First-principles data

crystal; symmetry; system; functional; crystal density [g/cm³]; mean nearest-neighbor separation [Å]; minimum La–neighbor distance d_min [Å]
LaAs (lanthanum arsenide); F-43m; at 1 GPa; PBEsol; 4.770; 2.892; 2.892